Computed values

- sphalerite zinc selenide, chlorine-indium pair (Cl_Se–In_Zn), charge 0, atom: In with 3 Se at 2.72 to 3.08 Å, 1 Zn at 2.74 Å and 1 Cl at 2.94 Å, part of the defect: r2SCAN ΔSCF (remark: such values missed their lab check, which had only other elements) In 3d core-level binding energy shift relative to substitutional In on the Zn site in charge state +1 -1.25 eV, initial-state contribution to the In 3d core-level shift relative to substitutional In on the Zn site in charge state +1 -1.27 eV, final-state screening term in ΔEB(In 3d) relative to In_Zn(q = +1) 0.02 eV
- HfSiO4 (space group I41/amd), La on Hf's site next to interstitial H, charge -1, spin 1/2, about C1 symmetry, nucleus: Si with 4 O at 1.62 to 1.64 Å, 1.87 Å from the atom with the most spin: PBEsol on HSE06 geometries (remark: this charge is never the stable one; the isotropic part lacks core polarization) ²⁹Si Fermi contact term 19.4 MHz, anisotropic part b of the silicon-29 hyperfine interaction (where A∥ = a + 2b) -1.91 MHz